Within rev-vdW-DF2, the band of the symmetric C-H stretch of CH3 bonded to N (4 modes per cell) at the reacting site after the step Hf(NMe2)4 → Hf(NMe2)3* + NMe2* on clean Ru(0001) (simulation cell of 1.0 nm²) (remark: not checked against measurements; the product may have lower forms) is found to have an IR band intensity per simulation cell (electric field along the surface normal) of 64 km/mol.
Mo_3 cluster adsorbed on Mo(110) (lowest-lying isomer found, unreacted with the support) was studied in RPBE (remark: the same calculation in r2SCAN+rVV10 missed its lab check), where its energy gain per atom on clustering of isolated adatoms (positive if clustering is favorable) equals 0.24 eV, its binding energy of one atom to the rest of the adsorbed cluster, relative to an isolated adatom (positive if bound) equals 0.37 eV, its energy per metal atom referenced to the bulk phase of the metal equals 0.70 eV and its cohesive energy per atom of the adsorbed cluster, including its bonding to the surface, vs. free atoms (positive = bound) equals 4.95 eV.
Within r²SCAN+rVV10, the reaction O(surface) + 2 HF(g) → 2 F(surface) + H2O(g) on α-cristobalite SiO2(101) with 4.9 F per nm², after replacing 1.2 O per nm² by 2 F each (1.63 nm² cell) (remark: not checked against measurements) is found to have a ΔE_r averaged over coverage from 0 to this value of -0.87 eV and an average reaction energy from 0.6 per nm² to this coverage of -0.90 eV.
Sc3Ni4Si4 (Immm) (r2SCAN structure, axes a < b < c) was studied in PBEsol, where its areal ballistic conductance for transport normal to the (001) plane equals 0.360 ×10¹⁵ S/m², its areal ballistic conductance for transport normal to the (100) plane equals 0.441 ×10¹⁵ S/m², its areal ballistic conductance for transport normal to the (010) plane equals 0.280 ×10¹⁵ S/m², its areal ballistic conductance for transport normal to the (110) plane equals 0.408 ×10¹⁵ S/m², its areal ballistic conductance for transport normal to the (101) plane equals 0.433 ×10¹⁵ S/m² and its areal ballistic conductance for transport normal to the (011) plane equals 0.307 ×10¹⁵ S/m².